{"formula": "tetragonal Si5C4Ge", "sg": "No. 82", "xc": "r2SCAN", "remark": "doubtful", "average electron effective mass [m0]": 0.26}
{"formula": "tetragonal CsBe4P3", "sg": "No. 123", "xc": "PBEsol", "average electron effective mass [m0]": 0.35}